Computed values

optB88-vdW predicts that WNbSe2Te2 [P3m1] has a density of states within about 0.2 eV of the Fermi energy of 0.564 states/eV per atom.

SevenNet-l3i5+D3(BJ) (machine-learned potential) gives ScIn$_{3}$O$_{6}$ [R3, #146] a bulk elastic modulus of 163 GPa.

HSE predicts that a free-standing 2D crystal of manganese phosphorus trisulfide (remark: not the ground state) has a magnetization M of 1.0 Bohr magnetons per atom.

HSE06@PBE predicts that Janus SnSSe [P3m1, #156] (+1.6% equibiaxial strain in (0001)) has a computed minimum vertical band gap of 1.544 eV.